Calculated properties

| Crystal | System | Theory | Remark | Initial-state Zn 1s binding-energy shift (relative to its element's mean in the defect-free film) [eV] | Initial-state Zn 1s binding-energy shift (relative to the same atom without the defect) [eV] |
|---|---|---|---|---|---|
| a-InGaZnO4 cooled at a rate of 3 × 10¹² K/s | Zn atom (bonded to 5 O; 3.13 Å from the defect) at interstitial H (charge -1; as H on metal; nearest metals Zn at 1.8 Å, Zn at 2.0 Å, Ga at 2.0 Å, Ga at 2.8 Å and Zn at 3.1 Å) | r2SCAN meta-GGA | not checked against measurements; a learned potential made the glass; usually not the lowest form at this charge; without the cell's charged background, about 0.2 eV higher per unit of positive charge; with the core hole its sign may differ | 0.04 | 0.06 |